Ga6Te5Se in Cmc21; r2SCAN+rVV10; bulk modulus 26 GPa
cubic Zn6Cu2Ni5 in I-43m, (110) face; DFT-r2SCAN (remark: on (110), next to Ni); DFT-r2SCAN reaction barrier for H2O dissociation starting from the free molecule and clean surface 0.20 eV; r2SCAN E_act for H2O_ads dissociation 0.74 eV; r2SCAN transition-state energy for H2O dissociation 0.2 eV; r²SCAN co-adsorption energy of adjacent H2O fragments -1.12 eV